{"compound": "ScPdP", "space_group": "P21/m", "method": "DFT (r2SCAN)", "interband ε2 (3 eV)": 16, "interband ε2 (5 eV)": 8.4}
{"compound": "orthorhombic VRh3", "space_group": "Pmmn", "method": "DFT (r2SCAN)", "interband ε2 (3 eV)": 27, "interband ε2 (5 eV)": 7.1}